Calculated properties

At the r²SCAN+rVV10 level, aniline adsorbed on hydroxylated monoclinic ZrO2(-111), with 2.3 terminal OH, 2.3 bridging OH and 2.3 H2O per nm² (coverage 0.75 per nm², intact) (remark: not checked against measurements) shows an E_ads (negative for stable adsorption) of -1.34 eV.
According to rev-vdW-DF2, an ordered monolayer of the alkyne C12H5F17 (R-C≡CH → RCC* + ½ H2, R = 1H,1H,2H,2H-perfluorodecyl) on bare Ir(111) (2.24 molecules per nm², 1 per cell) has a number of tail bonds in the gauche conformation of 0 per cell, an average number of bonds between adsorbate and surface, N_b of 4 per molecule and an average C(molecule)–Ir(surface) bond distance of 2.06 angstrom.
According to r²SCAN ΔSCF on r²SCAN+rVV10 geometries, an N atom (bonded to 2 C and Hf, and to Ti of the surface; one of 3 alike) of intact adsorbed Hf(NEtMe)4 on bare, unpassivated (100) TiN (coverage 0.56 per nm²) (remark: its lab check passed, but had no case like this) has an initial-state component of the N 1s binding energy shift with respect to the substrate line of 0.79 eV.
At the DD-PBE0 on HSE06 geometries level, the (Al_Hf–S_O) defect complex in baddeleyite-type hafnium oxide (charge 0, spin 1/2, on the O site with 3 Hf at a mean 2.08 Å, about C1 symmetry, nucleus: O with 3 Hf at 2.05 to 2.14 Å, 2.67 Å from the atom with the most spin) (remark: this charge is never the stable one) shows a ¹⁷O Fermi contact term of -9.23 MHz, a uniaxial hyperfine constant b of the oxygen-17 nucleus (A∥ = a + 2b) of -7.27 MHz, a nuclear quadrupole coupling constant of ¹⁷O of 2.20 MHz and a N↑ − N↓ in the atom's Voronoi cell of 0.044 electrons.
At the r²SCAN+rVV10 level, one Ta adatom on the Cu(111) surface biaxially compressed by 1.5% (remark: this method missed its lab check on metal adatoms) shows an adatom binding energy relative to the free atom (negative = bound) of -4.063 eV.
According to ωB97M-V//ωB97X-D3(BJ), gaseous Pt(CO)3(PMe3) (name: tricarbonyl(trimethylphosphine)platinum) (remark: not checked against measurements) has an ionization energy without geometry relaxation of 7.70 eV, a first adiabatic ionization energy of 7.09 eV, an adiabatic electron affinity (anion is a weakly bound complex of fragments) of 0.28 eV and a VDE (fragmented anion, loosely held together) of 1.45 eV.
At the rev-vdW-DF2 level, the reaction Ru(CO)4* → Ru(CO)3* + CO* on Ru/Si-terminated CsCl-type RuSi(110) precovered with 10.3 H per nm² (0.97 nm² cell) (remark: this method missed its lab check on clean surfaces' barriers; the layer rearranges into a higher form than its reference, and a lower one may exist; only an estimate, as no saddle converged) shows a saddle-point energy with respect to the gaseous reactant of -2.78 eV.
According to PBEsol ΔSCF on r²SCAN+rVV10 geometries, an O atom (in a molecule with no bond to the surface; bonded to C and Si; one of 4 alike) of intact adsorbed Si(OEt)4 on β-Si3N4(0001) slab terminated by 6.0 NH2 and 6.0 NH per square nanometer of surface (coverage 0.67 per nm²) (remark: its lab check passed, but had no case like this) has an O 1s BE (vs. E_vac of the adsorbate-free surface, one-point calibration to experiment) of 537.11 eV.
According to DFT-r2SCAN, strontium-doped Hf0.5Zr0.5O2 in the polar Pca2_1 phase, Sr on 6.25% of cation sites with compensating V_O on 3.12% of O sites ((001) film at +2% biaxial strain, one quasi-random Hf15Zr15Sr2O62 cell) (remark: not checked against measurements) has a mean strain-clamped static permittivity, electronic plus ionic of 27.1, a static relative permittivity ε_r along the film normal at constant strain of 28.7, an average high-frequency dielectric constant ε_∞ of 4.72, a long-axis (a) static dielectric constant, strain-clamped of 23.6, an ε_22(0), electronic plus ionic, at fixed strain of 29.0 and a clamped static relative permittivity along the polar axis c of 28.7.
According to r²SCAN+rVV10, a vacant O site near the amorphous Al2O3/monolayer WSe2 interface (1.7 Å into the amorphous Al2O3 from interface 1, total charge +2, reaction: H in the O vacancy + H on a nearby anion → the vacancy + H2) (remark: one path at one site in one model; may include a change elsewhere in the stack; a higher saddle may be missing; an end point may not be fully relaxed; more than one step, with one saddle converged; the reactants have a lower arrangement; only H's modes are counted, with one too many at the saddle; not checked against measurements) has a ZPE(TS) − ZPE(initial state), H isotope of -0.003 eV, a forward-barrier shift from zero-point motion with deuterium of -0.002 eV, a ZPE(transition state) − ZPE(final state) for hydrogen of 0.033 eV, a ΔZPE‡_rev (D) of 0.024 eV, a zero-point energy correction to the reaction energy, with hydrogen of -0.036 eV and a reaction-energy shift from zero-point motion for ²H of -0.025 eV.
At the r²SCAN on r²SCAN+rVV10 geometries level, a C atom (bonded to O and 2 C, and to As of the surface) of intact adsorbed hexafluoroacetylacetone (enol) on bare, unpassivated (110) GaAs (coverage 0.74 per nm²) shows a Bader effective charge of carbon in the ground state of 0.37 e, a Bader charge of C with the core hole (hole charge included) of -0.54 e and an adsorbate Bader electron gain in the core-hole state (overstates charge transfer) of 0.56.
According to rev-vdW-DF2, H2/RuAl(100) (Al termination, N(CH3)2 precoverage 3.7 nm⁻²) (1.07 nm² cell) (remark: the layer rearranges into a lower form than its reference) has a net charge of the adsorbed species by Bader analysis of -0.01 e, a change in work function due to adsorption of -0.01 eV and an ω_max of the adsorbate (harmonic) of 4278 cm⁻¹.
According to rev-vdW-DF2, the formation of iPr-amd* and SiH3* from SiH3N(C(CH3)(NCH(CH3)2))(CH(CH3)2)* on the NiSi2(111) surface terminated by Si atoms (iPr-amd: N,N'-diisopropylacetamidinate) (remark: this method missed its lab check; a lower, chelated state may have been missed) has a forward activation barrier from the adsorbed reactant of 0.34 eV.
According to rev-vdW-DF2, the bond-breaking step H2O* → OH* + hydrogen adatom on molybdenum (110) with a preadsorbed PF3 density of 3.6 nm⁻² (1.12 nm² cell) (remark: this method missed its lab check on clean surfaces' barriers; any barrier to entering the layer is left out) has a saddle-point energy with respect to the gaseous reactant of -0.55 eV.
At the rev-vdW-DF2 level, a 2-atom Ti nanocluster on the (101) face of α-cristobalite SiO2 carrying 2.4 Me3SiO groups/nm² and 2.4 OH groups/nm² (lowest form found, unreacted with the surface) (remark: the same calculation in r2SCAN+rVV10 missed its lab check; may include a change of the surface itself; an atom lies within the surface; rests on an intact structure that is metastable against reacting with the surface; the flat form may be barely stable, or a saddle) shows an E_b = [n E_adatom/slab − E_cluster/slab − (n − 1) E_slab]/n of 1.64 eV, a detachment energy of one atom to an isolated adatom of 3.28 eV, an energy per atom relative to the bulk metal of 2.88 eV and a cluster binding energy per atom with respect to atoms in vacuum (> 0 if bound) of 2.50 eV.
At the r²SCAN+rVV10 level, RuO4 adsorbed on H-terminated Si(110), with one H on each top Si atom (coverage 0.80 per nm², reacted: split into RuO3H (with H from the surface, on Si) and O (on Si), 1 Ru-O bond opened) (remark: not checked against measurements; other products may be lower) shows an energy change on reactive adsorption of the gas-phase molecule (negative if exothermic) of -5.85 eV.
According to r²SCAN+rVV10//rev-vdW-DF2, Si3H8* → SiH3SiH2* + SiH3* on acac-precovered (2.6 nm⁻²) Co/Si-terminated CoSi(100) (1.56 nm² cell, acac: acetylacetonate) (remark: the same calculation in rev-vdW-DF2 missed its lab check on clean surfaces' barriers; the slab's lower magnetic state isn't used) has a reverse barrier referenced to the products adsorbed separately of 0.69 eV and a saddle-point energy with respect to the gaseous reactant of -0.84 eV.
According to rev-vdW-DF2, CH3O adsorbed on Ru(0001) precovered with 2.9 CH2CHCH2 per nm² (1.02 nm² cell) has a shortest O–Ru bond length between adsorbate and surface of 2.14 angstrom, an intra-adsorbate C–H bond length of 1.10 angstrom and an intra-adsorbate C–O bond length of 1.43 angstrom.
According to r²SCAN on HSE06 geometries, the (Al_Zr–Ti_Hf) defect complex in HZO (Pc) (polar orthorhombic phase, Hf and Zr in alternate (001) planes, charge -2, spin 1/2, about C1 symmetry, nucleus: O with 1 Ti at 2.02 Å and 2 Zr at 2.03 to 2.15 Å, 2.02 Å from the atom with the most spin) (remark: in a test radical the isotropic part was over 25% off the all-electron value) has a ¹⁷O Fermi contact term of 3.80 MHz and a uniaxial hyperfine constant b of the oxygen-17 nucleus (A∥ = a + 2b) of -0.78 MHz.
According to rev-vdW-DF2, atomic O adlayer on Al-terminated NiAl(100) (1.0 nm² cell) (remark: the surface itself rearranges; lies above a mixture of thinner and denser layers in rev-vdW-DF2) has a surface work function at 6.0 adsorbates/nm² of 4.25 eV and a layer-averaged Bader charge of the adsorbates at a surface density of 6.0 nm⁻² of -1.74 e.
At the r²SCAN molecular dynamics level, one impact of a neutral 25 eV F atom on 1L-MoS2 (incident along the normal, aimed at a point 0.1 Å from the highest Mo atom, on a line that passes 1.77 Å from S at the top and 1.80 Å from S at the top, slab at 0 K, depths below the host's highest atom, negative above it) (remark: one trajectory, not a mean) shows a projectile depth d(t = 25.1 fs) of 0.28 angstrom, a projectile depth d(t = 32.8 fs) of -0.34 angstrom, a projectile depth d(t = 39.5 fs) of -0.95 angstrom, a projectile depth d(t = 46.4 fs) of -1.56 angstrom, a projectile depth d(t = 60.6 fs) of -2.77 angstrom and a projectile depth d(t = 68 fs) of -3.37 angstrom.
According to PBE0-D3(BJ)/SMD//B3LYP-D4, wet-chemical cleavage of Si(OSiH3)2(SiH3)-H at the Si-H bond by OH⁻ together with N(CH3)4⁺ in aqueous medium, as a model of native oxide on Si (3 further explicit waters, etchant at 1 mol/L, its parts already together, associative path) (remark: this method missed its lab check) has a Δ‡G at 25 °C (greatest increase from the reactants or any preceding local minimum) of 35.0 kJ/mol and a common logarithm of the transition-state theory (TST) rate per bond per second with 1 molar pre-associated etchant at 25 °C of 6.7.
According to DFT-HSE06, Mg on Si's site next to interstitial F in 4H-SiC (P63mc) (4H polytype, charge 0, spin 1/2, on the quasi-cubic site of Si, about Cs symmetry, nucleus: Si with 4 C at 1.86 to 1.93 Å and 1 Mg at 2.64 Å, 1.86 Å from the atom with the most spin) (remark: the isotropic part lacks core polarization) has a smallest-magnitude principal value of the ²⁹Si hyperfine tensor of 25.9 MHz, an intermediate-magnitude principal value of the ²⁹Si hyperfine tensor of 28.9 MHz and a largest-magnitude principal value of the ²⁹Si hyperfine tensor of 30.4 MHz.
At the rev-vdW-DF2 level, an ordered monolayer of C6H6O (R-OH → RO* + ½ H2, R = phenyl) on clean Pt(111) (3.75 molecules per nm², 1 per cell) (remark: this kind of calculation missed its lab check; such changes were mostly too negative) shows a work function change upon coating of -2.01 eV.